| Crystal | System | Theory | Remark | (+1/0) charge transition level above the VBM of monoclinic ZrO$_2$ [eV] |
|---|---|---|---|---|
| interstitial H near the interface of monoclinic ZrO2(001) on amorphous SiO2 | 0.7 Å into the amorphous SiO2 from interface 1, bonded to 1 O at charge +1, bonded to 1 Si at charge -1 | DFT-r2SCAN | one site in one model; one charge is only metastable; its depth differs with its charge; the same calculation in HSE06 missed its lab check | 5.42 |